First-principles data

Q: What does r2SCAN+D3(BJ) give for the Ge_{Sb} defect in CaCu2Sb2O4Se2 [C2/m, #12] (on 1 of 8 sublattice sites)?
A: The density of states within about 0.4 eV of the Fermi level is 0.302 states/eV per atom.

Task: estimate the HSE06+D3(BJ) result for Bi substituting for Se (site 9 of 9) in Ta4MoSSe9 [Cm] (1 in 27) (remark: doubtful: this method may have relaxed the cell to another structure than the given one).
Answer: density of states within about 0.4 eV of the Fermi level 0.511 states/eV per atom

Task: estimate the MS-PBEl result for the Si_{Cu} defect in CaCuO2 [P4/mmm, #123] (on 1 of 8 sublattice sites).
Answer: density of states within about 0.4 eV of the Fermi level 0.196 states/eV per atom

Task: estimate the vdW-DF result for ordered Hf0.5Zr0.5NbS4 [C2/m, #12].
Answer: density of states within about 0.4 eV of the Fermi level 0.373 states/eV per atom